DFT results

InBNP (space group P3m1) | PET-OMAD-S (machine-learned potential) | Hill-averaged shear modulus GH: 65.23 GPa | modulus of elasticity (Hill average): 167.9 GPa | elastic stiffness constant C11: 229.3 GPa | elastic stiffness constant C12: 72.80 GPa | elastic stiffness constant C13: 66.34 GPa | elastic stiffness constant C33: 325.1 GPa
anti-CdI2-type Ta2C, P = 6 GPa | PET-OMAD-S (machine-learned potential) | Hill-averaged shear modulus GH: 118.4 GPa | modulus of elasticity (Hill average): 308.2 GPa | elastic stiffness constant C11: 463.3 GPa | elastic stiffness constant C12: 134.3 GPa | elastic stiffness constant C13: 169.7 GPa | elastic stiffness constant C33: 462.2 GPa